DFT results

aqueous conversion of [TiOF2(OH)2]²⁻ (distorted square pyramidal, singlet) to [TiF2(OH)4]²⁻ (octahedral, singlet), liquid water as the balancing species / LC-ωPBE-D3(BJ)/SMD//B3LYP-D4 with no outer waters (remark: not checked against measurements) / standard Gibbs free energy change at 25 °C 28.0 kJ/mol
the gas-phase dissociation CFClBr → CFCl + Br / PBE0-D3(BJ)//ωB97X-D3(BJ) (remark: not checked against measurements) / 0 K bond dissociation energy 2.14 eV
oxidation of the Ge-H bond in the SiGe cluster model Ge(SiH3)F2-H by aqueous peracetic acid, microsolvated by 3 additional H2O, etchant at 1 M, multistep oxidative route, not the lowest identified / LC-ωPBE-D3(BJ)/SMD//B3LYP-D4 (remark: this method missed its lab check; rough, as a constrained structure stands in for a saddle; ωB97M-V's barriers for Ge and SiGe are far above those from measured etch rates) / maximum Gibbs energy rise from the reactants or any minimum to a later transition state at 25 °C 160.4 kJ/mol
amorphous In-Zn oxide (In:Zn = 1:1), In atom (neighbours O at 2.08, 2.14, 2.15, 2.17 and 2.24 Å; nearest metal In at 3.16 Å; 2.18 Å from the defect) at an O vacancy (charge +1; the missing O was bonded to 4 In; nearest metals In at 1.9 Å, In at 2.2 Å, In at 2.7 Å, In at 2.7 Å and Zn at 3.1 Å) / HSE06 on r2SCAN geometries (remark: not checked against measurements; a learned potential made the glass; it may ionize in a larger cell; this method's Ga and In couplings were 30 to 70% too small in two measured radicals; the isotropic part lacks core polarization; this form is never the stable one in HSE06) / isotropic hyperfine constant A_iso of ¹¹⁵In 449 MHz / A_min(¹¹⁵In) (hyperfine principal value of smallest magnitude) 432 MHz / ¹¹⁵In A-tensor principal value (middle by absolute value) 433 MHz / largest-magnitude principal value of the ¹¹⁵In hyperfine tensor 481 MHz